Simulation summary

Formula & Symmetry & Functional & Birefringence Δn & Refractive index n \\
\hline
NaTlO & R-3m & r2SCAN, of the electrons alone, at long wavelengths & 0.245 & 2.426 \\
rhombohedral SrAg$_2$Sn$_2$Te$_4$ & R$\bar{3}$m & r2SCAN, of the electrons alone, at long wavelengths & 0.538 & 3.770 \\
cubic Ba$_2$AgSb & Fm$\bar{3}$m & HSE06, of the electrons alone, at long wavelengths & 0.000 & 4.500 \\
trigonal Sn$_3$TeI$_2$Br$_2$ & P$\bar{3}$m1 & r2SCAN, of the electrons alone & 0.706 & 2.879 \\
K3Be4(P3O10)(PO4)2 & C2 & r2SCAN, of the electrons alone, at long wavelengths & 0.018 & 1.512 \\
monoclinic ordered As$_2$Te$_{1.5}$S$_{1.5}$ & Pc & r2SCAN, of the electrons alone, at long wavelengths & 0.903 & 3.290 \\
monoclinic SnGeS$_3$ & Cc & r2SCAN, of the electrons alone, at long wavelengths & 0.266 & 2.459 \\
monoclinic PbC$_4$O$_4$ & C2/m & r2SCAN, of the electrons alone, at long wavelengths & 0.584 & 2.066 \\